Simulation summary

Li6AsSb (P-6m2), (11-20) surface, 4.5 Å film by SevenNet-0 (machine-learned potential) → surface energy per unit area 0.43 J/m²
KBaHgSb (F-43m), (110) surface, 14.4 Å film by r²SCAN → electron affinity (EA) 2.18 eV
tetragonal SnPb₄Se₂Te₃(100) (I4mm), 4.4 Å film by MACE-MPA-0 (machine-learned potential) → surface energy per unit area 0.14 J/m²
W9Sn2Pt16 (C2), far pair by r²SCAN → closest separation of the Sn atom pair 4.794 Å